r2SCAN+U run on MgNiO3 (magnesium nickel oxide) [Pnma, No. 62] finished: field gradient Vzz (Mg) = 1.41 ×10²¹ V/m², field gradient's asymmetry (Mg) = 0.99, quadrupole coupling size (Mg) = 6.79 MHz, highest NQR line (Mg) = 1.80 MHz, field gradient Vzz (Ni) = -2.05 ×10²¹ V/m², field gradient's asymmetry (Ni) = 0.93
r2SCAN run on Mg3Ti2VN6 (magnesium titanium vanadium nitride) [P-1, No. 2] finished: bulk modulus = 188 GPa
HSE06 run on AgGa2Br8 (silver gallium bromide) [C2/m, No. 12] finished: sizes of the largest moments within atomic spheres (Ag) = 0.31 μB, sizes of the largest moments within atomic spheres (Br) = 0.12 μB
r2SCAN run on Tb2Cr2C3 (terbium chromium carbide) [C2/m, No. 12] finished: plasma frequency = 2.11 eV, rms Fermi velocity = 2.35 ×10⁵ m/s, resistivity times mean free path = 27.1 ×10⁻¹⁶ Ω m², lowest plasma frequency = 1.54 eV, highest plasma frequency = 2.88 eV, resistivity times mean free path along best axis = 14.9 ×10⁻¹⁶ Ω m²